Calculated properties

With r2SCAN, we obtain for a neutral O vacancy in NaRa2O6At (Fm-3m) (30-atom cell, from the pure elements) a formation energy E_f of 2.04 eV.